According to r2SCAN+rVV10, Ba6PdTe3 (P-3m1) has a formation energy per atom of -1.34 eV/atom.

According to r2SCAN, harmonic, Ni2Ge (P-62m) has a lowest zone-center optical phonon frequency from r2SCAN (imaginary modes shown as negative) of 105 cm^-1, a maximum Γ-point phonon frequency ω_max (r²SCAN, no non-analytic term correction) of 292 cm^-1, a lowest r2SCAN vibrational frequency among modes that double the unit cell (negative for an imaginary mode) of 66 cm^-1, a max. imag. phonon freq. (r2SCAN, listed as negative, 0 if none) of 0 cm^-1, a r²SCAN maximum phonon frequency ω_max of 311 cm^-1 and an average phonon frequency (r2SCAN) of 183 cm^-1.

At the r2SCAN+U level, CrB4O6N (P6_3/m) (remark: without scattering by spins) shows a BTE-calculated LTC along the a axis at room temperature using r2SCAN+U of 23.24 W/m-K, a r2SCAN+U phonon thermal conductivity in the b direction at room temperature from the Boltzmann transport equation of 23.24 W/m-K, a κL along c at room temperature (r2SCAN+U, phonon BTE) of 21.66 W/m-K, a r2SCAN+U Boltzmann-transport lattice thermal conductivity κl along the highest-κ direction at room temperature of 23.24 W/m-K and an orientation-averaged κph at room temperature with all elements monoisotopic (Boltzmann transport, r2SCAN with a Hubbard U correction) of 23.18 W/m-K.

According to r2SCAN, quasi-harmonic to first order, AuGaO2 (R-3m) has an average linear CTE at room temperature (r2SCAN) of 8.0 ppm/°C, a r2SCAN average linear TEC in the range 300–1000 K of 9.3 ppm/°C, a thermodynamic Gruneisen parameter γth at room temperature from the r2SCAN meta-GGA of 1.49 and a thermal pressure coefficient αK_T at room temperature calculated with r²SCAN of 4.05 MPa/K.

At the r2SCAN+rVV10 level, ordered ZnTe0.8S0.2 (Imm2) shows a bulk modulus B0 of 56 GPa.

According to B3LYP, CaGe3Se4 (P1) has a formation energy per atom of -0.74 eV/atom.

At the DFT-HSE06 level, VS (Pmmn) shows a calculated VBM–CBM gap of 2.19 eV.

At the Boltzmann transport with scattering in proportion to the density of states (r2SCAN's bands fitted to HSE06's, with spin-orbit coupling) level, RaSr2PbTe4 (Pmmm) (temperature: 600, bands: hse06, doping: 21) shows a Seebeck coefficient α with DOS-proportional scattering at an n-type doping level of 10²¹ cm⁻³ and 600 K of -47 μV K⁻¹ and a Seebeck coefficient at 600 K and a hole concentration of 10²¹ cm⁻³ with a scattering rate proportional to the density of states of 90 μV K⁻¹.